Computed values

According to r2SCAN+rVV10 on rev-vdW-DF2 geometries, an ordered monolayer of the carboxylic acid C12H22O2 (R-COOH → RCOO* + H*, R = undec-10-enyl, H* on a surface anion) on clean (0001) facet of α-phase Al2O3 (surface density 5.11 molecules per nm², 1 in each cell) (remark: not checked against measurements) has a per-molecule reaction energy ΔEr (from the uncoated surface and gaseous reactant, ΔEr < 0 favorable) of -3.09 eV.

According to rev-vdW-DF2, an ordered monolayer of the phosphonic acid C12H27O3P (R-PO(OH)2 → RPO3H* + ½ H2, R = dodecyl) on adsorbate-free Cu(100) surface (surface density 5.26 molecules per nm², 2 in each cell) (remark: not checked against measurements; a proton has passed between the heads, so the equation gives their average form) has a per-molecule reaction energy ΔEr (from the uncoated surface and gaseous reactant, ΔEr < 0 favorable) of -2.64 eV and an energy change per unit area on reaction of the gas with the uncoated surface (negative if energy is released) of -13.9 eV/nm².